Computed values

Formula, Symmetry, System, Method, Remark, Result, experiment
AlInO3, R3c, -, SevenNet-0 (machine-learned potential), -, elastic stiffness coefficient c44 71.98 GPa; isotropic Poisson ratio (VRH) 0.284; polycrystalline longitudinal elastic wave velocity v_l 6.723 km s⁻¹; transverse sound velocity v_t of the polycrystalline aggregate 3.692 km s⁻¹; θ_D from elastic constants 558.5 K, -
AgAuPdSn, Pm, -, GGA-PBEsol, -, average volume per atom 17 Å3/atom, -
aluminium, Fm-3m, -, GGA-PBEsol, -, elastic stiffness coefficient c44 39.93 GPa, "C44 = 28.5 GPa (cubic, single crystal, 298 K)"
Co7Ge6Ti4, Im-3m, -, DFT-LDA, -, ΔE_f -0.6 eV atom⁻¹, -
AlAs3In2, Imm2, cell parameters taken from In2GaAs3, GGA-PBEsol, without LO-TO splitting, highest-frequency Γ mode without LO–TO splitting 337 cm^-1, -
LuNi4Sn, F-43m, -0.5% biaxial strain in the (001) plane, GGA-PBEsol, -, calculated density 10.76 g/cm³; mean nearest-neighbour distance 2.560 Å; shortest Ni–neighbor distance in the first coordination shell 2.418 Å; longest Ni–X distance (X = first-shell neighbor) 2.441 Å; strain perpendicular to the (001) plane 0.592 %, -
BiNaSSe, R3m, -, GGA-PBE, -, ΔE_f -0.7 eV atom⁻¹, -
CNTi2, C2/m, C2/m site ordering, SCAN, -, DOS near E_F (about ±0.4 eV) 0.300 states/eV per atom, -
Mo3S7SeV, Cm, at 6 gigapascals, PBE+D3(BJ), -, longest Se–X distance (X = first-shell neighbor) 2.485 Å; ΔV/V_0 -8.118 %, -
Au2CdSnTe4, I-42m, at 1 gigapascals, GGA-PBEsol, -, average volume per atom 32 Å3/atom, -
Ag2CoCu, Pmm2, -, MS2, doubtful: it includes the strain energy of another functional's geometry, ΔE_f 0.2 eV atom⁻¹, -
PbFCl-type zirconium oxide sulfide, -, -3% uniaxial strain parallel to [110], PBE0, -, theoretical lowest direct bandgap 2.144 eV, -